We ran LDA on r2SCAN+rVV10 geometries on FE Hf₀.₅Zr₀.₅O₂(111) (Pca2_1) between (111)-oriented rhodium plates with no voltage across them (6 cation planes thick, ordered alloy, fcc Rh strained to fit the film, abrupt single-domain model, polarization counted from cubic fluorite, with 1/2 F added for each outermost cation at its top interface, polarized away from the top interface) (remark: not checked against measurements; includes any change in the interface's reconstruction) and found that its energy change from the stoichiometric interface (relative to F2 at 0 K, uncorrected) is -3.05 eV per F added.